Simulation summary

a-InGaZnO4 model prepared by cooling at 3 K/ps, In atom (neighbours O at 2.06, 2.18, 2.20, 2.27 and 2.29 Å; nearest metal Zn at 2.92 Å; 2.08 Å from the defect) at an O vacancy (charge +1; the missing O was bonded to 2 In and 1 Ga; nearest metals In at 2.0 Å, Ga at 2.0 Å, In at 2.1 Å, Ga at 3.3 Å and Zn at 3.5 Å) | r²SCAN (remark: a learned potential made the glass; it may ionize in a larger cell; this form is never the stable one in HSE06) | N_s↑ − N_s↓ in the atom's PAW sphere 0.028 electrons | on-site p spin magnetisation within the PAW radius 0.022 electrons | net spin of d character in the atom's projector augmented-wave sphere 0.008 electrons
amorphous In-Ga-Zn oxide (In:Ga:Zn = 1:2:1), In atom (neighbours O at 2.05, 2.09, 2.21, 2.23 and 2.35 Å; nearest metal Ga at 2.97 Å; 5.24 Å from the defect) at an O vacancy holding one H (charge 0; as H on metal; the missing O was bonded to 1 In, 2 Ga and 1 Zn; nearest metals Ga at 1.7 Å, In at 1.8 Å, Ga at 2.1 Å, Zn at 2.6 Å and Zn at 3.6 Å) | r²SCAN (remark: a learned potential made the glass; this form is never the stable one in HSE06) | N_s↑ − N_s↓ in the atom's PAW sphere 0.005 electrons | on-site p spin magnetisation within the PAW radius 0.003 electrons | net spin of d character in the atom's projector augmented-wave sphere 0.000 electrons